Calculated properties

We ran r2SCAN+SOC on the (100) surface of Ir3Pt (I4/mmm) (7.7 Å film) and found that its work function is 5.65 eV.